Crystal & Symmetry & System & Functional & Surface energy per unit area [J/m2] \\
\hline
trigonal Ti2Nb3Mo4 (01-11) surface & #164 & - & r2SCAN meta-GGA & 2.7 \\
tetragonal niobium phosphide (NbP) & #109 & (110) surface & r2SCAN meta-GGA & 2.3 \\
trigonal ordered Mg0.75Zn0.25S (10-10) surface & #156 & - & r2SCAN meta-GGA & 0.6 \\
triclinic TiGe4O10 (100) surface & #2 & - & r2SCAN meta-GGA & 1.1 \\
hexagonal Hf2ZnAl3 (11-21) surface & #194 & - & r2SCAN meta-GGA & 1.9 \\
monoclinic BiMg4Al3Cr4S16 (110) surface & #10 & - & r2SCAN meta-GGA & 0.6 \\
orthorhombic MnCrSeO6 (001) surface & #18 & - & r2SCAN+U+rVV10 & 0.2 \\
Mg2Rh3Sn & Cmmm & (111) surface & r2SCAN meta-GGA & 1.9 \\